Computed values

* amorphous SiO2 with 4.1 OH per 100 Å² of surface, reaction Ru(chd)(CO)3 → Ru(chd)(CO)2* + CO (Ru(chd)(CO)3 = tricarbonyl(1,3-cyclohexadiene)ruthenium) at a full inhibitor layer of bis(dimethylamino)dimethylsilane (bound by SiMe2(NMe2)2 + H* → SiC4H12N* + C2H7N; 2.1 per nm²), A = 1.45 nm² per cell: optB88-vdW//r2SCAN+rVV10 (remark: not checked against measurements; one patch of a glass that a learned potential made; the slab has a lower form) E_TS relative to the separated reactants 1.27 eV, activation barrier from the adsorbed state 2.27 eV, ΔE_TS, inhibited minus uninhibited surface, each at its best site 0.69 eV, ΔE_r for forming the adsorbed products from the non-interacting reactants 0.97 eV, energy of the separated products relative to the separated reactants 1.03 eV
* bare Cu(111), reaction HfCl4 → HfCl3* + Cl* at a full inhibitor layer of hexafluoroacetylacetone (enol) (bound by Hhfac → C5HO2F6* + ½ H2; 2.7 per nm²), less one molecule per cell,, 1.48 nm² cell: r2SCAN+rVV10 (remark: not checked against measurements; the inhibitors move aside, over an unknown barrier) E_TS relative to the separated reactants -1.02 eV, activation barrier from the adsorbed state 0.22 eV, ΔE_TS, inhibited minus uninhibited surface, each at its best site 0.09 eV, ΔE_r for forming the adsorbed products from the non-interacting reactants -1.15 eV
* bare W(110) slab, reaction MoO2(acac)2 → MoO(acac)2* + O* (MoO2(acac)2 = bis(acetylacetonato)dioxomolybdenum), A = 1.48 nm² per cell: rev-vdW-DF2//r2SCAN+rVV10 (remark: r2SCAN+rVV10 missed its lab check on barriers; a higher saddle may lie on the way; other bonds change too; the saddle may be that of another motion) E_TS relative to the separated reactants -5.50 eV, highest barrier measured from an on-path minimum 0.07 eV
* bare Mo(110) slab, reaction MoO2Cl2 → MoOCl2* + O* at a full inhibitor layer of butylphosphonic acid (bound by BuPO3H2 → PC4H10O3* + ½ H2; 5.9 per nm²), A = 1.54 nm² per cell: optB88-vdW//r2SCAN+rVV10 (remark: not checked against measurements; a structure isn't fully relaxed; from a constrained structure, not a true saddle; its electronic state is in doubt; the inhibitors move aside, over an unknown barrier) E_TS relative to the separated reactants 4.85 eV, ΔE_TS, inhibited minus uninhibited surface, each at its best site 9.48 eV
* amorphous HfO2 with 6.7 OH per 100 Å² of surface, reaction O-H* + Hf(NEtMe)4 → O-Hf(NEtMe)3* + HNEtMe (Hf(NEtMe)4 = tetrakis(ethylmethylamido)hafnium) at a full inhibitor layer of (dimethylamino)trimethylsilane (bound by SiMe3(NMe2) + H* → SiC3H9* + C2H7N; 2.5 per nm²), less one molecule per cell,, A = 1.19 nm² per cell: r2SCAN+rVV10 (remark: not checked against measurements; one patch of a glass that a learned potential made; the top may be a constrained point on the way into the layer) E_TS relative to the separated reactants -0.68 eV, ΔE_TS, inhibited minus uninhibited surface, each at its best site 1.48 eV
* amorphous Al2O3 with 7.2 OH per 100 Å² of surface, reaction O-[C4H12NSi]* + WCl5 → O-WCl4* + [C4H12NSi]Cl at a full inhibitor layer of bis(dimethylamino)dimethylsilane (bound by SiMe2(NMe2)2 + H* → SiC4H12N* + C2H7N; 1.8 per nm²), A = 1.11 nm² per cell: rev-vdW-DF2//r2SCAN+rVV10 (remark: not checked against measurements; from a constrained structure, not a true saddle; one patch of a glass that a learned potential made; the slab has a lower form; the true top may be higher) E_TS relative to the separated reactants -0.37 eV, activation barrier from the adsorbed state 0.42 eV
* bare Ru(0001) slab, reaction Hf(NMe2)4 → C8H23HfN4* + H* (by C-H scission; Hf(NMe2)4 = tetrakis(dimethylamido)hafnium) at a full inhibitor layer of thiophene (bound by thiophene → C4H4S*; 2.5 per nm²), less one molecule per cell,, A = 1.57 nm² per cell: r2SCAN+rVV10 (remark: not checked against measurements) E_TS relative to the separated reactants -1.24 eV, activation barrier from the adsorbed state 0.43 eV, ΔE_TS, inhibited minus uninhibited surface, each at its best site 2.34 eV, ΔE_r for forming the adsorbed products from the non-interacting reactants -2.09 eV
* a-Si3N4 slab terminated by NH2 (4.3 nm⁻²) and NH (4.3 nm⁻²), reaction [C6H5S]* + HfCp(NMe2)3 → NMe2* + [C6H5S]Hf(C5H5)(NMe2)2 (HfCp(NMe2)3 = (cyclopentadienyl)tris(dimethylamido)hafnium) at a full inhibitor layer of benzenethiol (bound by PhSH + NH2* → C6H5S* + NH3; 3.4 per nm²), less one molecule per cell,, A = 1.16 nm² per cell: ωB97M-V//r2SCAN+rVV10 (remark: not checked against measurements; from a constrained structure, not a true saddle; its edge-sharing tetrahedra may be unusually reactive; one patch of a glass that a learned potential made; the slab has a lower form) E_TS relative to the separated reactants 3.05 eV, activation barrier from the adsorbed state 4.04 eV